Simulation summary

compound & symmetry & case & method & remark & result \\
\hline
Ni5Ge2 & P63cm & interstitial Cl & r²SCAN & - & relaxation volume of one Cl interstitial 16.4 Å³; ΔM$_{tot}$ of the cell on adding one Cl atom 0.00 Bohr magnetons \\
MgHf3N4 & Pm-3m & interstitial Cl & r²SCAN & - & relaxation volume of one Cl interstitial 23.6 Å³; ΔM$_{tot}$ of the cell on adding one Cl atom 0.00 Bohr magnetons \\
Ca$_4$Ni$_3$(CN)$_2$C & C2/m & chlorine at an interstitial site (Cl$_\text{i}$) & r²SCAN & - & relaxation volume of one Cl interstitial 48.1 Å³; ΔM$_{tot}$ of the cell on adding one Cl atom 1.17 Bohr magnetons \\
Li$_5$Sr$_2$Pd$_5$ & Pmmm & chlorine at an interstitial site (Cl$_\text{i}$) & r²SCAN & - & relaxation volume of one Cl interstitial 42.9 Å³; ΔM$_{tot}$ of the cell on adding one Cl atom 0.00 Bohr magnetons \\
Co$_4$Ni$_{15}$Ge & P4/mmm & chlorine at an interstitial site (Cl$_\text{i}$) & r²SCAN & - & relaxation volume of one Cl interstitial 21.1 Å³; ΔM$_{tot}$ of the cell on adding one Cl atom -1.29 Bohr magnetons \\
Zr$_4$SiN$_2$ & Cmcm & chlorine at an interstitial site (Cl$_\text{i}$) & r²SCAN & - & relaxation volume of one Cl interstitial 18.3 Å³; ΔM$_{tot}$ of the cell on adding one Cl atom 0.00 Bohr magnetons \\
UZrC$_2$ & R-3m & chlorine at an interstitial site (Cl$_\text{i}$) & r²SCAN & with one C atom pushed out of its site & relaxation volume of one Cl interstitial 18.6 Å³ \\
Sn$_5$Te$_7$ & C2/m & chlorine at an interstitial site (Cl$_\text{i}$) & r2SCAN+rVV10 & - & relaxation volume of one Cl interstitial 40.5 Å³; ΔM$_{tot}$ of the cell on adding one Cl atom 0.00 Bohr magnetons \\